Calculated properties

crystal	symmetry	case	functional	remark	result
4H-CSi	P6_3mc, No. 186	boron–magnesium complex (B_Si–Mg_Si), 4H polytype, charge -1, spin 1, on the quasi-cubic site of Si and the quasi-cubic site of Si, about C1 symmetry, nucleus: C with 3 Si at 1.83 Å and 1 Mg at 2.09 Å, 3.6 Å from the atom with the most spin	PBEsol on HSE06 geometries	the ground state is unsure	isotropic ¹³C hyperfine coupling a 4.00 MHz; axial ¹³C hyperfine coupling b (A∥ = a + 2b) 5.27 MHz; net spin on the atom (in its Voronoi cell) 0.114 electrons
diamond (C)	-	aluminum–carbon complex (Al_C–C_i), charge 0, spin 1/2, about C1 symmetry, nucleus: C with 4 C at 1.49 to 1.55 Å, 2.24 Å from the atom with the most spin	HSE06	-	isotropic ¹³C hyperfine coupling a 33.9 MHz; axial ¹³C hyperfine coupling b (A∥ = a + 2b) 3.92 MHz; net spin on the atom (in its Voronoi cell) 0.030 electrons; net s spin on the atom (in its PAW sphere) 0.005 electrons; net p spin on the atom (in its PAW sphere) 0.017 electrons